formula  symmetry  case  method  remark  mean outward displacement of first-shell atoms from the defect site [Å]  largest displacement magnitude among host-lattice atoms [Å]
Pd5CuIn2  Pbam, orthorhombic  neutral V_In center, 32-site supercell  DFT-r2SCAN  -  -0.038  0.184
KNaHg2Br6  R-3, rhombohedral  neutral V_Na center, 40-site supercell  DFT-r2SCAN  -  0.016  0.077
CoPdSi4  R-3m, rhombohedral  neutral V_Co center, 24-site supercell  DFT-r2SCAN  -  -0.089  0.559
Ca3InN3  Cmcm, orthorhombic  neutral V_Ca center (site 2 of 2), 28-site supercell  DFT-r2SCAN  -  0.169  0.217
Mn3Fe3PtNi  P4mm, tetragonal  neutral Fe_Ni center, 32-site supercell  DFT-PBEsol  doubtful  -0.012  0.027
Ba2OsH6  Fm-3m  neutral H vacancy, 36-atom cell  DFT-r2SCAN  -  0.021  0.021
WMnPd14  P4/mmm, tetragonal  neutral V_Pd center (site 2 of 5), 32-site supercell  DFT-r2SCAN  -  -0.018  0.033
Ca2LaFeO6  R-3, rhombohedral  neutral Ca_La center, 40-site supercell  DFT-r2SCAN  not the ground state  -0.036  0.100
Ti2VGe2  P4/mbm  neutral Ti-on-Ge antisite, 30-atom cell  DFT-r2SCAN  -  0.034  0.073
Pt2AuCu5  I4/mmm, tetragonal  neutral V_Pt center, 32-site supercell  DFT-r2SCAN  -  -0.043  0.105
Pt9InSn2  P4/mmm, tetragonal  neutral V_Pt center (site 3 of 4), 24-site supercell  DFT-r2SCAN  -  -0.026  0.047
Rb4KF5  Immm, orthorhombic  neutral V_F center (site 1 of 3), 30-site supercell  DFT-HSE06  -  0.117  0.169
Ga3Al4P6Sb  R3m, rhombohedral  neutral V_P center (site 2 of 6), 42-site supercell  DFT-r2SCAN  -  -0.284  0.605
Y2RhPt5  Pbam, orthorhombic  neutral V_Pt center (site 2 of 3), 32-site supercell  DFT-r2SCAN  -  -0.020  0.153
Hf2TiInN  P4/mmm, tetragonal  neutral Ti_In center, 30-site supercell  DFT-r2SCAN  -  -0.046  0.073
MgLaPtGe2  I-4m2, tetragonal  neutral V_La center, 25-site supercell  DFT-r2SCAN  -  -0.017  0.207
MgInCl3  Pm-3m  neutral Cl-on-In antisite, 40-atom cell  DFT-r2SCAN  doubtful: the cell's symmetry or starting geometry may have kept it from a lower structure  0.164  0.164
V2CoGa  P4/mmm, tetragonal  neutral v_Ga center, 32-site supercell  DFT-r2SCAN  -  -0.067  0.125
V3N2  R-3c, rhombohedral  neutral v_V center, 40-site supercell  DFT-r2SCAN  -  0.012  0.079
CsTe4  P21/c, monoclinic  neutral V_Te center (site 2 of 4), 40-site supercell  DFT-r2SCAN  -  -0.470  1.329
NbW3SSe7  Pm, monoclinic  neutral V_W center (site 3 of 3), 24-site supercell  r2SCAN+rVV10  -  0.019  0.492
Ga7P6Sb  R3m, rhombohedral  neutral Sb_Ga center (site 4 of 7), 42-site supercell  DFT-r2SCAN  -  0.273  0.321
Hf3S4Te2  P-3m1, trigonal  neutral V_S center (site 2 of 2), 36-site supercell  r2SCAN+D3(BJ)  -  0.024  0.046
Hf3S4Se2  P31m  neutral S vacancy (site 1 of 2), 27-atom cell  r2SCAN+D3(BJ)  -  0.329  0.334